First-principles data

## trigonal Pt2VSSe5 (P3m1)
rVV10 results
lowest optical phonon at the zone centre (negative if imaginary): 28.00 cm⁻¹

## A15 PdV3 (Pm-3n), +2.25% shear, axes [001] and [110]
MEAM (force field) results
energy relative to the unstrained cell: 1.454 meV/atom
shear stress: 1.445 GPa